First-principles data

Calculations on OH⁻-mediated Si–Ge bond scission in the SiGe model cluster SiH(SiH3)2-GeH3 in water (3 additional explicit water molecules, 1 M etchant, associative mechanism) with LC-ωPBE-D3(BJ)/SMD//B3LYP-D4 (remark: this method missed its lab check; ωB97M-V's barriers for Ge and SiGe are far above those from measured etch rates) yield a Gibbs energy of activation at 25 °C taken as the largest increase from the reactants or any preceding minimum of 79.4 kJ/mol and a per-bond log10 TST rate (rate in s⁻¹) for 1 M etchant at T = 25 °C of -1.1.

Calculations on aqueous-phase Si–Cl bond breaking by F⁻ attack on a Si(SiH3)3–Cl cluster representing silicon after halogen etching (6 additional explicit water molecules, 1 M etchant, associative mechanism) with ωB97M-V/C-PCM//B3LYP-D4 (remark: this method missed its lab check; no saddle was found, so a constrained structure stands in for it) yield a Gibbs free energy of the first transition state (Si-F bond formation) relative to the separated reactants at 25 °C of 29.8 kJ/mol and a Gibbs free energy of TS2 (Si–Cl bond cleavage) relative to the separated reactants at 25 °C of 6.1 kJ/mol.

With LDA, we obtain for polar o-Hf0.5Zr0.5O2 with 3.12% of the cations replaced by Mg and 1.56% of the O sites left vacant as compensation ((001) thin film under 0% epitaxial strain, equal biaxial, one Zr16Hf15MgO63 SQS supercell, single-domain, Cartesian 1 along the longest lattice vector of the polar cell, 3 along +P with fluorite as the zero of polarization) (remark: not checked against measurements) an effective thin-film piezoelectric coefficient d33,f (substrate-clamped, along the surface normal) of -3.72 pm/V.

With ωB97M-V/SMD//B3LYP-D4, we obtain for the formation of InCl2(ONH2)(H2O) and H2O from H2O2 and InCl2(NH2)(H2O) in aqueous solution (un-ionized molecules at 1 M in pure water, without explicit solvation) (remark: checked against only a few measurements) a Gibbs free energy of reaction at 25 °C of -68.0 kJ/mol and a reaction electronic energy of -90.6 kJ/mol.

Calculations on a Ni-for-Sn substitution in rutile SnO2 with r2SCAN (remark: this charge state isn't settled) yield a shortest Ni–O bond length, q = +2 of 1.83 angstrom, an off-centre displacement of the Ni atom at charge +2 of 0.21 angstrom, a shortest Ni–O bond length, q = -1 of 1.93 angstrom and an off-centre displacement of the Ni atom at charge -1 of 0.00 angstrom.

Calculations on H at a vacancy trap site in hexagonal Co [P6_3/mmc, No. 194] (FM order, vacancy fraction at its equilibrium value, P_H2 = 1 bar, formation of compound phases not considered) with PBEsol on rescaled RPBE geometries (remark: not checked against measurements) yield a log₁₀ solubility of H (H/host atomic ratio) at 100 °C of -26.0, a log₁₀ solubility of H (H/host atomic ratio) at 400 °C of -15.5 and a log₁₀ solubility of H (H/host atomic ratio) at 800 °C of -10.6.

With RPBE//r2SCAN+rVV10, we obtain for the reaction N-H* + Zr(NMe2)4 → N-Zr(NMe2)3* + HNMe2 (first ligand exchange) on beta-Si3N4 (0001) surface, 6.0 NH2/nm² + 6.0 NH/nm² (1.50 nm² surface cell) (remark: r2SCAN+rVV10 missed its lab check on barriers) an activation barrier relative to the adsorbed state of 1.28 eV, an apparent barrier referenced to separated reactants of 1.84 eV, a reverse activation energy from the adsorbed products of 0.34 eV and an overall energy barrier including desorption (largest rise from any state to a later one) of 1.84 eV.

With r2SCAN, we obtain for Mg substituting for Al at the Σ5 (310)[001] symmetric tilt grain boundary in RuAl with the CsCl structure (substitutional at an Al site 0.9 Å from the GB plane, one solute per 0.84 nm²) (remark: not checked against measurements) an impurity segregation energy with respect to a substitutional lattice site in bulk RuAl (negative if bound) of -0.32 eV.

Calculations on a lone Co adatom on the W-alloyed Mo(110) surface, with W in 25% of top-layer sites with PBEsol (remark: not checked against measurements; functionals disagree on its spin; the added element's arrangement is assumed) yield an Ea for hopping along the fast-diffusion direction of 0.646 eV.

Calculations on the gas-phase ion-pair formation e⁻ + BCl2(OSiMe3) → BCl(OSiMe3)⁺ + Cl⁻ + e⁻ with PBE0-D3(BJ)//ωB97X-D3(BJ) (remark: not checked against measurements) yield a thermodynamic threshold energy at 0 K of 7.53 eV.

With PBEsol on HSE06 geometries, we obtain for a C–Pt defect pair (C_i–Pt_Si) in Si-I (charge -1, spin 1/2, about Cs symmetry, nucleus: Si with 4 Si at 2.34 to 2.36 Å, 3.24 Å from the atom with the most spin, mean of 2 alike) (remark: another electronic state than HSE06's; the isotropic part lacks core polarization) a ²⁹Si a_iso of -0.33 MHz and an anisotropic part b of the silicon-29 hyperfine interaction (where A∥ = a + 2b) of -0.41 MHz.

With r2SCAN, we obtain for a freestanding (111) thin film (t = 0.62 nm) of cubic NiSi2 [Fm-3m, No. 225] (6-atomic-layer slab, both surfaces Si-terminated, unrelaxed spacing of 0.78 Å to the subsurface Ni layer, ordered F adlayer (8 atoms/nm²) on the top surface, T = 300 K, transport along [10-1]) (remark: not checked against measurements; for the clean film: a slightly lower magnetic state may exist) a ballistic conductance ratio G/G_clean (same crystallographic direction) of 1.11.

With r2SCAN-D4//ωB97X-D3(BJ), we obtain for the appearance of Au⁺ from gas-phase AuI under electron impact (co-products: I + 2 e⁻) (remark: not checked against measurements; includes a large, rough spin-orbit shift) a thermodynamic threshold energy at 0 K of 12.04 eV.

With DD-r2SCAN, we obtain for a C-for-O substitution in rock-salt MgO (lowest-energy configuration for each charge state) (remark: not checked against measurements) a transition level ε(0/1−) measured from the VBM of 5.03 eV, a ∂(ε(0/-1) − E_VBM)/∂P of 18 meV/GPa and a shift per unit pressure of the (0/-1) trap depth measured from the conduction band edge, EC − ET of 47 meV/GPa.

With PW6B95-D3(BJ)//ωB97X-D3(BJ), we obtain for the gas-phase silylation AlH(CH3)2 + SiHCl3 → Al(SiCl3)(CH3)2 + H2 (remark: not checked against measurements) a 298 K reaction enthalpy of -7.8 kJ/mol.

With HSE06 (partly with r2SCAN force constants) + T-matrix and Boltzmann transport, we obtain for a Li interstitial defect in alpha-Al2O3 (charge +1, defect conc. 1E20 cm-3, w/o free-carrier scattering) (remark: the same calculation in r2SCAN missed its lab check on dopants that give free carriers; the defect's scattering is probably a little low) a 300 K lattice thermal conductivity k⊥c of 34.1 W/m-K and a κL ∥ c at room temperature of 35.3 W/m-K.

Calculations on an O atom (bonded to 1 In, 2 Ga and 2 Zn at 2.06 to 2.24 Å) in amorphous 2:2:1 indium-gallium-zinc oxide (pristine structure from quench run 3) with HSE06 on r2SCAN geometries (remark: such values missed their lab check; a learned potential made the glass) yield a NQCC C_Q for ¹⁷O of 2.56 MHz.

With r2SCAN with HSE06 band edges, we obtain for a Ti interstitial defect in tetragonal GeSi3 [P-4m2, No. 115] (alloy with an ordered atomic arrangement) (remark: not converged with the cell's size; a lower state may be missing; less sure for a partly filled d or f shell; this method missed its lab check) a transition level ε(1+/0) measured from the VBM of 0.86 eV and a transition level ε(1+/0) measured down from the CBM of 0.06 eV.

With PBEsol, we obtain for a bcc W bicrystal with interstitial P at its Σ3 (111)[1-10] symmetric tilt boundary (one P atom per 0.17 nm² of GB area, tension normal to the GB at 0 K, lateral lattice parameters fixed, 30-site bicrystal, minimum width 4.5 Å, GB spacing 14 Å) (remark: not checked against measurements; a rearranged structure's, as its atoms slid first; usually a few % past an instability) an ideal strength in tension, taken as the highest normal stress of 26.2 GPa.

Calculations on an O atom (bonded to 2 In and 2 Zn; 3.58 Å from the defect) at an O vacancy holding one H (charge +1; as H on metal; the missing O was bonded to 2 In and 2 Zn; nearest metals Zn at 1.9 Å, In at 2.0 Å, In at 2.2 Å, Zn at 2.4 Å and Zn at 3.0 Å) in amorphous 5:1:6 indium-gallium-zinc oxide with HSE06 on r2SCAN geometries (remark: such values missed their lab check; a learned potential made the glass) yield a NQCC C_Q for ¹⁷O of 2.36 MHz.

Calculations on the formation of H2 and GeF(OH)3 from HF and GeH(OH)3 in aqueous solution (un-ionized molecules at 1 M in pure water, without explicit solvation) with LC-ωPBE-D3(BJ)/SMD//B3LYP-D4 (remark: checked against only a few measurements; the continuum hydrates HF too weakly) yield a Gibbs free energy of reaction at 25 °C of -34.2 kJ/mol.

Calculations on gaseous Mo(CO)4(SMe2) (name: tetracarbonyl(dimethyl sulfide)molybdenum) with ωB97X-D3(BJ) yield a largest angle subtended at Mo by C and S of 172 °.

With r2SCAN, we obtain for Ti on Si's site paired with one Si vacancy in TiSi [Pnma] (remark: not checked against measurements; a lower path may exist; uses lower magnetic states in which it wasn't relaxed) an activation volume of migration along the c axis of 9.7 Å³, a ν* (Vineyard), ∥ c of 6.4 THz and a magnitude of the imaginary frequency at the saddle point along c of 3.2 THz.

Calculations on gaseous HfCp2H2⁻ (doublet, anion of: bis(cyclopentadienyl)dihydridohafnium) with ωB97X-D3(BJ) yield a smallest hafnium–carbon internuclear separation (central atom to ligand) of 2.441 angstrom, a longest Hf–C distance from the central atom to a ligand of 2.538 angstrom, a Hf–H interatomic distance (central atom to ligand) of 1.913 angstrom, a ∠Cp–Hf–Cp of 139 °, a minimum Cp–Hf–H angle of 104 ° and a ∠(Cp–Hf–H)_max of 105 °.

With rev-vdW-DF2, we obtain for the reaction Al(N(CH3)2)3* + ScCp2Cl* → Al(N(CH3)2)3Cl* + ScCp2* on Al/Sc-terminated Al3Sc(111) a breaking Sc-Cl bond distance at the TS of 4.05 angstrom, a TS Al···Cl distance (bond formation) of 2.70 angstrom, a magnitude of the imaginary frequency at the transition state in the rigid-slab approximation of 51 1/cm, a Bader charge on the adsorbate in the transition state (net) of -1.00 e and a ZPE correction to Ea,fwd of 0.00 eV.

Calculations on an O atom (bonded to 3 Ga; 3.10 Å from the defect) at interstitial H (charge +1; as a hydroxyl; nearest metals Ga at 2.3 Å, Ga at 2.4 Å, Zn at 2.4 Å, Ga at 2.7 Å and Ga at 2.8 Å) in amorphous Ga-Zn oxide (Ga:Zn = 5:1) with LAK on r2SCAN geometries (remark: such values missed their lab check; a learned potential made the glass) yield a NQCC C_Q for ¹⁷O of 4.61 MHz.

With rev-vdW-DF2//r2SCAN+rVV10, we obtain for the reaction Ru(EtCp)2 → C14H17Ru* + H* (by C-H scission; Ru(EtCp)2 = bis(ethylcyclopentadienyl)ruthenium) at a full inhibitor layer of butanoic acid (bound by nPrCOOH → C4H7O2* + ½ H2; 6.3 per nm²), less one molecule per cell, on Ru(0001) (clean surface) (1.57 nm² supercell) (remark: not checked against measurements; the inhibitors move aside, over an unknown barrier) a reaction energy to the adsorbed products, relative to the separated reactants of 1.49 eV.

With r2SCAN, we obtain for fluorine substituting for oxygen in amorphous indium gallium zinc oxide (In:Ga:Zn = 10:1:1) (charge +1, as a fluoride ion, with F bonded to Ga at 1.98 Å, Zn at 2.12 Å, In at 2.23 Å) (remark: a learned potential made the glass) a wavenumber of the highest harmonic normal mode of the defect in a frozen host of 402 1/cm and a Bader charge of that F of -0.80 e.

With harmonic transition-state theory on optB88-vdW//rev-vdW-DF2, we obtain for the surface reaction MoCl3(a) → MoCl2(a) + Cl(a) on the Si termination of hexagonal MoSi2(10-11) (remark: the same calculation in rev-vdW-DF2 missed its lab check on barriers; the surface itself rearranges; no saddle, as the path falls straight to the products) a log10 k_fwd (s⁻¹) at 200 °C of 9.9, a log10 k_fwd (s⁻¹) at 300 °C of 10.5 and a log10 k_fwd (s⁻¹) at 400 °C of 10.9.

With RPBE on r2SCAN geometries, we obtain for a Cu-for-P substitution in hexagonal MoP [P-6m2, No. 187] (remark: not checked against measurements) a solution energy of Cu relative to bulk Cu and bulk P of 2.43 eV.

With harmonic transition-state theory on r2SCAN+rVV10//rev-vdW-DF2, we obtain for the reaction Al(acac)Cl* → AlCl* + acac* on Al/Co-terminated CoAl(110) (acac: acetylacetonate) (remark: the same calculation in rev-vdW-DF2 missed its lab check on barriers; the program warned about an electronic state; DFT didn't follow the whole path; the slab's lower magnetic state isn't used) a log10 k_fwd (s⁻¹) at 200 °C of 5.9, a log10 k_fwd (s⁻¹) at 300 °C of 7.3 and a log10 k_fwd (s⁻¹) at 400 °C of 8.2.

Calculations on the gas-phase reaction ZrFCl3 → ZrFCl2 + Cl with PBE0-D3(BJ) yield a Zr-Cl bond length to the leaving ligand in the reactant of 2.324 angstrom, a total Mayer-Wiberg bond order to the leaving ligand of 1.04, a relaxed force constant of the breaking bond of 247 N/m, a QTAIM charge of the leaving ligand in the reactant of -0.60 e and an unrelaxed electronic dissociation energy of 507 kJ/mol.